We ran DFT (r2SCAN) on MgHg2Zn2Te5 (R3m) (ordered R3m structure with 36% unlike-atom pairs) and found that its crystal density is 6.136 g/cm³, its mean nearest-neighbour (NN) spacing is 2.721 angstrom, its lattice constant a is 4.504 angstrom and its lattice constant c is 110.4 angstrom. We ran DFT (r2SCAN) on Tl2TeO2F4 (I4/m) and found that its crystal density is 6.461 g/cm³, its mean nearest-neighbour (NN) spacing is 2.118 angstrom, its lattice constant a is 5.691 angstrom, its lattice constant c is 10.23 angstrom and its average nearest-neighbor distance at the 8-coordinate Tl site is 2.978 angstrom. When Li2BaGeSTeSe2 (Cm) is calculated with hybrid DFT (HSE06), the crystal density is 4.222 g/cm³, the mean nearest-neighbour (NN) spacing is 2.480 angstrom, the lattice constant a is 8.680 angstrom, the b-axis lattice constant is 9.763 angstrom, the lattice constant c is 6.510 angstrom and the β angle of the conventional unit cell is 129.5 °. We ran DFT (PBEsol) on Ba2RuFeS6 (Fm-3m) and found that its crystal density is 5.077 g/cm³, its mean nearest-neighbour (NN) spacing is 2.520 angstrom, its lattice constant a is 9.346 angstrom and its average nearest-neighbor distance at the 2-coordinate S site is 2.336 angstrom. We ran r2SCAN+rVV10 on MoW2Se3Te3 (P3m1) and found that its crystal density is 8.558 g/cm³, its mean nearest-neighbour (NN) spacing is 2.631 angstrom, its lattice constant a is 3.421 angstrom, its lattice constant c is 20.73 angstrom and its average nearest-neighbor distance at the 6-coordinate W site is 2.602 angstrom. When UAl2 (Fd-3m) (uniaxial strain ∥ [001]: +2%) is calculated with DFT (PBEsol), the crystal density is 8.662 g/cm³, the mean nearest-neighbour (NN) spacing is 2.842 angstrom, the distance from aluminum to the closest atom in its first coordination shell is 2.685 angstrom, the distance from aluminum to the furthest atom in its first coordination sphere is 2.715 angstrom and the average transverse strain is -0.207 %. In experiments on unstrained UAl2 (Fd-3m), the density is 8.14 g/cm³ (theoretical density). We ran DFT (PBEsol) on BaCaZr2O6 (Amm2) and found that its crystal density is 5.285 g/cm³, its mean nearest-neighbour (NN) spacing is 2.144 angstrom, its lattice constant a is 8.256 angstrom, its b-axis lattice constant is 5.833 angstrom, its lattice constant c is 5.948 angstrom and its Ca-site bond distance averaged over the first neighbor shell is 2.286 angstrom. We ran DFT (r2SCAN) on Nb8CuNi3Ag12 (R-3m) and found that its crystal density is 9.405 g/cm³, its mean nearest-neighbour (NN) spacing is 2.722 angstrom, its lattice constant a is 10.53 angstrom, its lattice constant c is 12.57 angstrom and its Ag-site bond distance averaged over the first neighbor shell is 2.763 angstrom. We ran DFT (r2SCAN) on IrCu3 (C2/m) and found that its crystal density is 12.84 g/cm³, its mean nearest-neighbour (NN) spacing is 2.569 angstrom, its lattice constant a is 8.658 angstrom, its b-axis lattice constant is 2.619 angstrom, its lattice constant c is 4.460 angstrom and its β angle of the conventional unit cell is 101.7 °. When WIr3 (Pm-3m) is calculated with DFT (r2SCAN), the crystal density is 21.79 g/cm³, the mean nearest-neighbour (NN) spacing is 2.736 angstrom, the lattice constant a is 3.870 angstrom and the average nearest-neighbor distance at the 12-coordinate Ir site is 2.736 angstrom. When SrMnWO6 (P312) is calculated with hybrid DFT (HSE06), the crystal density is 5.872 g/cm³, the mean nearest-neighbour (NN) spacing is 1.964 angstrom, the lattice constant a is 5.062 angstrom, the lattice constant c is 5.384 angstrom and the average nearest-neighbor distance at the 6-coordinate W site is 1.908 angstrom. We ran DFT (r2SCAN) on Sc2AlCo3 (R-3m) and found that its crystal density is 5.824 g/cm³, its mean nearest-neighbour (NN) spacing is 2.523 angstrom, its lattice constant a is 5.041 angstrom, its lattice constant c is 11.41 angstrom and its average nearest-neighbor distance at the 6-coordinate Al site is 2.395 angstrom. We ran hybrid DFT (HSE06) on MgPb2Zn3Te6 (Pmm2) and found that its crystal density is 5.489 g/cm³, its mean nearest-neighbour (NN) spacing is 2.781 angstrom, its lattice constant a is 4.526 angstrom, its b-axis lattice constant is 4.531 angstrom, its lattice constant c is 20.66 angstrom and its average nearest-neighbor distance at the 4-coordinate Pb site is 3.129 angstrom. We ran DFT (r2SCAN) on Rh2AuGe (Fm-3m) and found that its crystal density is 13.29 g/cm³, its mean nearest-neighbour (NN) spacing is 2.682 angstrom, its lattice constant a is 6.193 angstrom and its average nearest-neighbor distance at the 8-coordinate Au site is 2.682 angstrom. We ran DFT (r2SCAN) on La2Zn5Sn3 (P-4m2) and found that its crystal density is 6.995 g/cm³, its mean nearest-neighbour (NN) spacing is 2.764 angstrom, its lattice constant a is 4.586 angstrom, its lattice constant c is 10.85 angstrom and its Sn-site bond distance averaged over the first neighbor shell is 2.835 angstrom. We ran DFT (r2SCAN) on TaNiGe (Imm2) and found that its crystal density is 12.29 g/cm³, its mean nearest-neighbour (NN) spacing is 2.422 angstrom, its lattice constant a is 3.855 angstrom, its b-axis lattice constant is 6.351 angstrom, its lattice constant c is 6.891 angstrom and its minimum nearest-neighbour distance for Ni is 2.278 angstrom. When InGa2AlSb4 (Aem2) is calculated with DFT (r2SCAN), the crystal density is 5.227 g/cm³, the mean nearest-neighbour (NN) spacing is 2.681 angstrom, the lattice constant a is 8.853 angstrom, the b-axis lattice constant is 8.831 angstrom and the lattice constant c is 12.49 angstrom. We ran DFT (r2SCAN) on Co4Mo3 (I4/mmm) and found that its crystal density is 9.908 g/cm³, its mean nearest-neighbour (NN) spacing is 2.489 angstrom, its lattice constant a is 3.056 angstrom, its lattice constant c is 18.79 angstrom and its average nearest-neighbor distance at the 8-coordinate Co site is 2.519 angstrom. We ran hybrid DFT (HSE06) on SiGe (P3m1) and found that its crystal density is 3.913 g/cm³, its mean nearest-neighbour (NN) spacing is 2.401 angstrom, its lattice constant a is 3.919 angstrom, its lattice constant c is 16.07 angstrom and its average nearest-neighbor distance at the 4-coordinate Ge site is 2.403 angstrom. When YRh2Al2 (I4/mmm) is calculated with DFT (r2SCAN), the crystal density is 6.553 g/cm³, the mean nearest-neighbour (NN) spacing is 2.608 angstrom, the lattice constant a is 3.943 angstrom, the lattice constant c is 11.36 angstrom and the average nearest-neighbor distance at the 5-coordinate Rh site is 2.520 angstrom. When CuIn4GaO8 (F-43m) is calculated with DFT (r2SCAN), the crystal density is 6.683 g/cm³, the mean nearest-neighbour (NN) spacing is 2.046 angstrom, the lattice constant a is 8.947 angstrom and the average nearest-neighbor distance at the 4-coordinate Ga site is 1.951 angstrom. We ran r2SCAN+rVV10 on Al3In4N4P3 (Imm2) and found that its crystal density is 4.773 g/cm³, its mean nearest-neighbour (NN) spacing is 2.175 angstrom, its lattice constant a is 3.660 angstrom, its b-axis lattice constant is 3.661 angstrom, its lattice constant c is 35.78 angstrom and its In-site bond distance averaged over the first neighbor shell is 2.189 angstrom. We ran DFT (PBEsol) on NaLiPb2Cl6 (R3) and found that its crystal density is 4.178 g/cm³, its mean nearest-neighbour (NN) spacing is 2.650 angstrom, its lattice constant a is 7.021 angstrom, its lattice constant c is 18.35 angstrom and its Pb-site bond distance averaged over the first neighbor shell is 2.864 angstrom. We ran DFT (r2SCAN) on BaTeCl (C2/m) and found that its crystal density is 4.775 g/cm³, its mean nearest-neighbour (NN) spacing is 2.992 angstrom, its lattice constant a is 7.027 angstrom, its b-axis lattice constant is 7.067 angstrom, its lattice constant c is 8.619 angstrom and its β angle of the conventional unit cell is 102.5 °.